Ti2FeGa (F-43m), on the lattice of Mn2FeGa by BLYP → density of states within about 0.2 eV of the Fermi level 1.310 states/eV per atom, mean Fermi velocity 1.894 10⁵ m/s, largest spin moment on one atom 0.000 μB
Ni4Co2AuIn3 (Pm), +1.5% biaxial strain in the (001) plane, other dimensions held by DFT-PBEsol → net magnetic moment 0.42 μB per atom
ZnN6 (zinc nitride) (No. 5), under biaxial strain of -2% in the (001) plane by DFT-PBEsol → calculated smallest direct gap 3.243 eV
NaFeF6 (sodium iron fluoride) (No. 148) by vdW-DF-cx (remark: doubtful) → mean electron effective mass 5.55 electron masses